Calculated properties

Within ωB97M-V/C-PCM//B3LYP-D4, H₃PO₄-induced Si–O bond scission in Si(OSiH₃)₂(CH₃)–OSiH₃ (low-k OSG cluster model) in water (with 3 extra explicit water molecules and 1 M etchant, via a direct route with no adduct, other than the lowest route identified) (remark: this method missed its lab check) is found to have an activation free energy at 25 °C (largest rise from the reactants or any earlier minimum) of 103.3 kJ/mol.
Within ωB97M-V/SMD//B3LYP-D4, aqueous Si-C hydrolysis of low-k OSG (cluster model Si(OSiH₃)₂(OH)-CH₃) (alt. to lowest path found, direct mechanism with no adduct intermediate, pure H₂O, 3 additional explicit H₂O) (remark: this method missed its lab check) is found to have an activation free energy at 25 °C (largest rise from the reactants or any earlier minimum) of 210.2 kJ/mol.
the aqueous oxidation of the Si-Si bond of Si(OH)3-SiH3 (a cluster model of silicon) by H2O2 (6 further explicit waters, etchant at 1 mol/L, an alternative to the lowest path found, multistep oxidation) was studied in r2SCAN-D4/SMD//B3LYP-D4 (remark: this method missed its lab check), where its activation free energy at 25 °C (largest rise from the reactants or any earlier minimum) equals 57.0 kJ/mol.
Within PBE0-D3(BJ)/SMD//B3LYP-D4, the Si–N scission of a water-solvated silicon nitride cluster (Si(NHSiH₃)₃-NH₂) by HF in combination with the H₃O⁺ cation (3 additional explicit water molecules, 1 M preassociated etchant, associative pathway) (remark: this method missed its lab check; ωB97M-V's Si-N barriers are far below those from measured etch rates) is found to have an activation free energy at 25 °C (largest rise from the reactants or any earlier minimum) of 41.3 kJ/mol and a log10(k_Eyring/s⁻¹) per bond at 25 °C with 1 mol/L pre-associated etchant of 5.6.
Within ωB97M-V/SMD//B3LYP-D4, the aqueous oxidation of the Si-As bond of SiH2(OH)-AsH2 (a cluster model of arsenic-doped silicon) by peracetic acid (3 further explicit waters, etchant at 1 mol/L, multistep oxidation) (remark: this method missed its lab check; B3LYP-D4 and ωB97M-V disagree, so the saddle may be misplaced) is found to have an activation free energy at 25 °C (largest rise from the reactants or any earlier minimum) of 93.5 kJ/mol, a log10 of the Eyring rate constant per bond (s⁻¹) at 25 °C and 1 M etchant of -3.6 and a per-bond log_10(k_TST/L mol⁻¹ s⁻¹) at 25 °C in the dilute limit of -3.6.
F⁻-induced Si–O scission of Si(NHSiH₃)(OSiH₃)(OH)-OSiH₃ (SiON cluster model) in water (3 additional explicit water molecules, 1 M etchant, associative mechanism) was studied in ωB97M-V/SMD//B3LYP-D4 (remark: this method missed its lab check), where its activation free energy at 25 °C (largest rise from the reactants or any earlier minimum) equals 66.7 kJ/mol, its log10 of the Eyring rate constant per bond (s⁻¹) at 25 °C and 1 M etchant equals 1.1 and its per-bond log_10(k_TST/L mol⁻¹ s⁻¹) at 25 °C in the dilute limit equals 1.1.
the aqueous cleavage of the Si-O bond of Si(OH)3-OH by water (helped by H3PO4) (3 additional explicit water molecules, 1 M etchant, associative mechanism) was studied in PBE0-D3(BJ)/SMD//B3LYP-D4 (remark: this method missed its lab check), where its activation free energy at 25 °C (largest rise from the reactants or any earlier minimum) equals 75.7 kJ/mol and its log10 of the Eyring rate constant per bond (s⁻¹) at 25 °C and 1 M etchant equals -0.5.
the aqueous cleavage of the Si-Sb bond of SiH2(OH)-SbH2 (a cluster model of antimony-doped silicon) by OH⁻ (3 additional explicit water molecules, 1 M etchant, associative mechanism) was studied in LC-ωPBE-D3(BJ)/SMD//B3LYP-D4 (remark: this method missed its lab check), where its activation free energy at 25 °C (largest rise from the reactants or any earlier minimum) equals 54.1 kJ/mol and its log10 of the Eyring rate constant per bond (s⁻¹) at 25 °C and 1 M etchant equals 3.3.
the Si-N cleavage reaction in silicon nitride wet etching by aqueous OH⁻ (model cluster Si(NH₂)₂F-NHSiH₃) (2 additional explicit water molecules, 1 M etchant, associative pathway, not the lowest path found) was studied in ωB97M-V/C-PCM//B3LYP-D4 (remark: this method missed its lab check; ωB97M-V's Si-N barriers are far below those from measured etch rates), where its activation free energy at 25 °C (largest rise from the reactants or any earlier minimum) equals 45.4 kJ/mol.
Within DLPNO-CCSD(T)/CBS//B3LYP-D4 plus ωB97M-V/SMD solvation, the aqueous cleavage of the Al-O bond of Al(OH)2(H2O)-OSi(OH)3 (a cluster model of a silicate of Al) by H2O2 (keeping its O-O bond) (3 further explicit waters, etchant at 1 mol/L, an alternative to the lowest path found, a path on which the metal first binds the new group) (remark: this method missed its lab check; the metal has fewer neighbors than in many solids, so may react far more easily than its film; the metal may hold too few waters; ωB97M-V's barriers on metals are below measured ones; forms with a further bridge, which can be much lower, were left out) is found to have an activation free energy at 25 °C (largest rise from the reactants or any earlier minimum) of 62.9 kJ/mol.
the aqueous oxidation of the Ge-H bond of Ge(SiH3)2(OH)-H (a cluster model of SiGe) by HO2⁻ (3 further explicit waters, etchant at 1 mol/L, multistep oxidation) was studied in ωB97M-V/SMD//B3LYP-D4 (remark: this method missed its lab check; probably too high, as this functional overestimates saddles with a long O-O bond; ωB97M-V's barriers for Ge and SiGe are far above those from measured etch rates), where its activation free energy at 25 °C (largest rise from the reactants or any earlier minimum) equals 115.9 kJ/mol, its log10 of the Eyring rate constant per bond (s⁻¹) at 25 °C and 1 M etchant equals -7.5 and its per-bond log_10(k_TST/L mol⁻¹ s⁻¹) at 25 °C in the dilute limit equals -7.5.
wet-chemical Si-H bond oxidation by aqueous PAA (peracetic acid) in a Si(SiH₃)F₂-H cluster representing silicon (microsolvated by 3 additional H2O, c(etchant) = 1 mol/L, oxidation in multiple steps) was studied in ωB97M-V/SMD//B3LYP-D4 (remark: this method missed its lab check), where its activation free energy at 25 °C (largest rise from the reactants or any earlier minimum) equals 76.2 kJ/mol, its log10 of the Eyring rate constant per bond (s⁻¹) at 25 °C and 1 M etchant equals -0.5 and its per-bond log_10(k_TST/L mol⁻¹ s⁻¹) at 25 °C in the dilute limit equals -0.5.
Within ωB97M-V/C-PCM//B3LYP-D4, the aqueous cleavage of the Si-H bond of Si(AsH2)(SiH3)(OH)-H (a cluster model of silicon with arsenic) by F⁻ (3 additional explicit water molecules, 1 M etchant, associative pathway, not the lowest path found) (remark: this method missed its lab check) is found to have an activation free energy at 25 °C (largest rise from the reactants or any earlier minimum) of 82.3 kJ/mol.
Within ωB97M-V/C-PCM//B3LYP-D4, the reaction of SiCl₃-Cl with aqueous H₃O⁺ that breaks the Si-Cl bond by acid hydrolysis (3 additional explicit water molecules, 1 M etchant, associative mechanism) (remark: this method missed its lab check; probably too high, as the hydronium must stay beside the bond) is found to have an activation free energy at 25 °C (largest rise from the reactants or any earlier minimum) of 102.1 kJ/mol and a log10 of the Eyring rate constant per bond (s⁻¹) at 25 °C and 1 M etchant of -5.1.
Within LC-ωPBE-D3(BJ)/SMD//B3LYP-D4, the reaction of H₂SO₄ with TaO(OH)₂–OTaO(OH)₂ (model compound for Ta₂O₅) that cleaves the Ta–O linkage in aqueous solution (pathway with the new ligand coordinating to the metal first, 3 additional explicit waters, preformed etchant complex at 1 mol/L) (remark: this method missed its lab check; the metal has fewer neighbors than in many solids, so may react far more easily than its film; the metal may hold too few waters; ωB97M-V's barriers on metals are below measured ones; forms with a further bridge, which can be much lower, were left out) is found to have an activation free energy at 25 °C (largest rise from the reactants or any earlier minimum) of 58.7 kJ/mol and a log10(k_Eyring/s⁻¹) per bond at 25 °C with 1 mol/L pre-associated etchant of 2.5.
the attack of OH⁻, accompanied by N(CH₃)₄⁺, that cleaves the Ge–Si bond of GeH₂(SiH₃)-SiH₃ (a molecular model of SiGe) in water (explicit solvation by 3 extra waters, 1 molar etchant in preassociated form, direct channel, not via an adduct) was studied in LC-ωPBE-D3(BJ)/SMD//B3LYP-D4 (remark: this method missed its lab check; ωB97M-V's barriers for Ge and SiGe are far above those from measured etch rates), where its activation free energy at 25 °C (largest rise from the reactants or any earlier minimum) equals 123.2 kJ/mol and its log10(k_Eyring/s⁻¹) per bond at 25 °C with 1 mol/L pre-associated etchant equals -8.8.